Simulation summary

[r2SCAN+rVV10] PdIn2SiSe6 in P1: formation energy from the elements = -0.5 eV atom⁻¹
[r²SCAN] AlSiCN in P3m1, (11-20) surface: ionization potential = 5.3 eV
[GGA-PBEsol] tetragonal TaV3Al12 in No. 136: net magnetic moment μ = 0.0 μB per atom
[r²SCAN] cubic Ba2RuNbO6 in No. 221: calculated density = 7.01 g/cc, energy above the convex hull of competing phases = 27 meV per atom, cohesive energy = 6.06 eV atom⁻¹, DOS at the Fermi level = 0.15 per eV per atom